Computed values

Calculations on the (101̄0) facet of hexagonal MgCuP (space group P6₃mc, hexagonal) (13.7 Å film) with LDA yield an electron work function of 4.8 eV.
With HSE06, we obtain for the (110) facet of cubic IrRhZnSi (space group F4̄3m, cubic) (6.3 Å film) an electron work function of 4.9 eV.